Simulation summary

Zr3Zn3C (Fd-3m) | r2SCAN | theoretical band-gap energy 0.00 eV
NaBC (P63/mmc) | r2SCAN | bulk modulus 144 GPa
Rh5Pt2 (C2/m) | r2SCAN | V/N 14.2 Å³ per atom
MnAu8 (I4/mmm) | r²SCAN+rVV10 | ΔEf -0.10 eV per atom
Nd2N (R-3m) | vdW-DF-cx (remark: 4f moments left out) | largest atomic magnetic moment 0.07 μ_B | μ_0M_s 0.12 T | abs(P(EF)) 15 %
MgAl2O4 spinel, temperature: 300 | r2SCAN | r2SCAN-BTE phonon thermal conductivity at 300 K, maximised over all directions 35.79 W/(m·K) | mean κ_lat at 300 K with no phonon–isotope scattering (r2SCAN phonon BTE) 36.24 W/(m·K) | four-phonon scattering rate of heat-carrying phonons normalized to their total rate at 300 K (Boltzmann equation, r2SCAN functional) 2.7 % | mean free path above which phonons carry half of the heat at 300 K (Boltzmann transport, r²SCAN) 87.1 nm | lattice thermal conductivity along the a axis at 300 K from the Boltzmann transport equation with r2SCAN 35.79 W/(m·K) | lattice thermal conductivity along the b axis at 300 K (BTE, r2SCAN) 35.79 W/(m·K); vs experimental value: thermal conductivity 14.6 W/(m K) (spinel, 298 K)
ZrCd (P4/nmm) | r2SCAN | bulk modulus 87 GPa
V2O3 (Ibca) | r²SCAN+U with the gap of HSE06, with independent particles | k_film(365 nm) 0.33 | film RI at 365 nm 2.31